Computed values

palladium silicide (Pd₂Si) [P31m] by r2SCAN => lattice constant a 6.458 Å, lattice constant c 3.518 Å